Simulation summary

Q: What does DD-PBE0 on HSE06 geometries give for a defect pair of a silicon atom occupying a gallium lattice site and an indium-site vacancy (SiGa–VIn) in monoclinic InGaZnO4 (indium gallium zinc oxide) (space group P2/m) (Ga and Zn ordered in rows, charge -1, spin 1/2, on the In site with 6 O at a mean 2.19 Å, about C1 symmetry, nucleus: Ga with 5 O at 1.87 to 2.15 Å, 4.79 Å from the atom with the most spin) (remark: the sign means little, as η is near 1)?
A: The ⁶⁹Ga nuclear quadrupole coupling eQV_zz/h is -7.59 MHz.